Computed values

1. a shorted capacitor of tetragonal (P4mm) PbZr0.5Ti0.5O3 (001) between Ag(001) electrodes, 16 cation planes thick, ending in (Zr,Ti)O2 below and PbO above, ordered alloy, fcc Ag strained to fit the film, single domain, polarized toward the top interface, planes counted from the interface that the polarization points away from: r2SCAN+rVV10 (remark: not checked against measurements) DOS at the Fermi level in cation layer 7 1.7e-06 per eV per cation, DOS at the Fermi level in cation layer 8 5.5e-08 per eV per cation, DOS at the Fermi level in cation layer 9 1.4e-06 per eV per cation, DOS at the Fermi level in cation layer 10 7.5e-07 per eV per cation, DOS at the Fermi level in cation layer 11 2.2e-05 per eV per cation, DOS at the Fermi level in cation layer 12 4.6e-05 per eV per cation
2. a shorted capacitor of polar (Pca21) Hf0.5Zr0.5O2 (001) between W(110) electrodes, 8 cation planes thick, ordered alloy, bcc W strained to fit the film, abrupt single-domain model, polarization counted from cubic fluorite, with Pt in place of the metal of the electrode's first plane at its top interface, polarized toward the top interface, planes counted from the interface that the polarization points away from: r2SCAN+rVV10 (remark: not checked against measurements; an electrode reconstructed) DOS at the Fermi level in cation layer 7 0.0049 per eV per cation, DOS at the Fermi level in cation layer 8 0.12 per eV per cation
3. wurtzite Al0.67Sc0.33N(0001) thin-film capacitor with its top and bottom Pt(111) electrodes shorted together, 8 cation planes thick, ordered alloy with zigzag chains of the rarer cation, fcc Pt strained to fit the film, abrupt single-domain model, polarized from bottom to top, with one N vacancy in the outermost layer at the top interface, one per 55 Å², neutral cell, planes counted from the interface that the polarization points away from: r2SCAN+rVV10 (remark: not checked against measurements) DOS at the Fermi level in cation layer 7 0.0042 per eV per cation, DOS at the Fermi level in cation layer 8 0.024 per eV per cation